Formula; Symmetry; System; Theory; Result
KLiO; #64; strained +2.25% in shear between [100] and [010]; r2SCAN+D3(BJ); "lowest zone-center optical phonon frequency (negative if imaginary) 42.60 1/cm; average electronic part of the relative permittivity 2.844; polarization-averaged long-wavelength refractive index 1.687"
AlPS3Se; #1; +1.6% equibiaxial strain in (001), other strain components zero; HSE06; calculated minimum direct band gap 3.260 eV
Zn3CoN; #123; +2% axial strain in the [001] direction; PBEsol+DMFT; calculated bandgap 0.00 eV
GeSi7; #215; -1.2% axial strain in the [111] direction; B1WC; calculated bandgap 0.94 eV